Computed values

A (10-10)-oriented surface of Ti3Si in P6_3/mmc was studied in r2SCAN, where its workfunction equals 4.0 eV.